Calculated properties

## TiNi<sub>2</sub>Te<sub>2</sub> [Pmma]
r2SCAN meta-GGA results
Fermi velocity (RMS average): 3.19 10⁵ m/s
plasma energy along the a direction: 2.78 eV
plasma frequency for light polarized along b: 3.54 eV
ω<sub>p</sub> (E ∥ c): 0.62 eV

## Ba2CrOsO6 [Fm-3m], (211) surface
r2SCAN meta-GGA results
surface energy: 1.33 J/m²

## BaPo [Fm-3m]
HSE06 hybrid DFT results
total magnetic moment per atom: 0.00 Bohr magnetons per atom

## ordered Hf<sub>0.5</sub>Ti<sub>0.5</sub>B<sub>2</sub> [P6/mmm]
r2SCAN meta-GGA results
density ρ: 8.11 g cm⁻³
formation energy ΔE<sub>cp</sub> relative to the most competing phases: 12 meV atom⁻¹
cohesive energy of the solid: 7.05 eV atom⁻¹
DOS(E<sub>F</sub>): 0.12 per eV per atom

## W<sub>3</sub>TaHfC<sub>2</sub> [I4mm]
r2SCAN meta-GGA results
modulus of rigidity: 142 GPa
modulus of elasticity in tension: 365 GPa

## AlBe<sub>4</sub>Pt [F-43m]
r2SCAN meta-GGA results
r2SCAN square-wire resistivity ρ (w = 8 nm, T = 300 K): 35.7 uOhm cm

## Sn<sub>4</sub>Mn<sub>4</sub>La<sub>3</sub>Sr [P4/nmm]
r2SCAN meta-GGA results
formation enthalpy: -0.58 eV atom⁻¹

## ordered In<sub>0.5</sub>Al<sub>0.5</sub>P [I-42d], temperature: 300, bands: hse06, carriers: holes, doping: 19
perturbation theory (r2SCAN) results
electronic dielectric constant supplied to AMSET: 8.3